Simulation summary

Crystal & Symmetry & Case & Method & Remark & Formation energy per atom [eV per atom] \\
\hline
AuPtCa$_{2}$ & P2$_{1}$/m & - & MS0 & doubtful: it includes the strain energy of another functional's geometry & -0.83 \\
ordered Hf$_{3}$Te$_{0.75}$S$_{0.25}$ & P1 & - & r2SCAN meta-GGA & - & -0.47 \\
Co$_{2}$Y$_{3}$ & P$\bar{3}$m1 & - & PET-OMat-S (machine-learned potential) & - & -0.09 \\
Sn$_{6}$Pb$_{6}$S$_{8}$TeSe$_{3}$ & Cm & - & PET-OMAD-S (machine-learned potential) & - & -0.48 \\
YLaGeSe & R3m & - & HSE06 hybrid DFT & doubtful: it includes the strain energy of another functional's geometry & -1.61 \\
Sr4As2ClBr & P2/m & - & DFT (PBEsol) & - & -1.67 \\
ZrHf$_{5}$Si$_{3}$ & Amm2 & - & PET-MAD-S 1.6 (machine-learned potential) & - & -0.72 \\
Sc$_{3}$PTe & P2$_{1}$/m & - & PET-MAD-S 1.6 (machine-learned potential) & - & -1.26 \\
Cu$_{2}$Ag$_{7}$ & R$\bar{3}$ & - & DFT (PBEsol) & - & 0.07 \\
ordered Hf$_{0.75}$Ti$_{0.25}$SSe & Pm & nanosheet, 1 layer thick & SevenNet-0+D3(BJ) (machine-learned potential) & - & -1.36 \\
Si$_{2}$CSn & Ama2 & - & DFT (PBEsol) & - & 0.42 \\
TlAsSe3 & P2_1, No. 4 & - & DFT (PBEsol) & - & -0.13 \\